DFT results

TiVSi2 (Pmmm)
functional: r2SCAN
energy of formation: -0.42 eV per atom